Calculated properties

Q: What does r2SCAN meta-GGA give for KCoO2 (space group #129)?
A: The B_0 is 75 GPa.